Calculated properties

amorphous GeS2, reaction Ge-S + H2S → Ge-SH + H-S of one molecule with one Ge-S bond, at one 2.42 Å bond picked for a low product, with the attacked Ge bonded to 2 S, and the leaving S to 2 Ge at an angle of 89° to the bond, with the molecule beside it, before it reacts | r2SCAN+rVV10 (remark: a learned potential made the glass) | d(Ge–S) between the attacked and leaving atoms 2.41 Å | distance between the attacked Ge and the S of the molecule 2.51 Å | distance between the attacking molecule's sulfur and the transferring hydrogen 1.35 Å | leaving S–transferred H separation 2.48 Å